Crystal, Space group, System, Functional, Energy of formation [eV]
Rh5W, "P-62m, No. 189", "neutral rhodium vacancy (VRh) (next to 9 Rh and 3 W), 36-atom host supercell, W-rich regime", r2SCAN, 1.4